Simulation summary

compound; space group; method; magnetic moment [μB per atom]
triclinic MnNpO6H2; No. 2; DFT-r2SCAN; 0.4
tetragonal Bi2Fe; No. 140; DFT-r2SCAN; 0.0
Ca2VWO6; P21/c; r²SCAN+U; 0.0
rhombohedral GaFe8Nb3; No. 160; DFT-r2SCAN; 1.3
orthorhombic potassium lead hexanitrocuprate(II); No. 69; r²SCAN+U; 0.0
triclinic Co2TlNaCl8; No. 2; r²SCAN+U+rVV10; 0.0
tetragonal Pd5MgCeP2; No. 123; DFT-r2SCAN; 0.1
Ta2WTe2Se4; P3m1; r²SCAN+rVV10; 0.2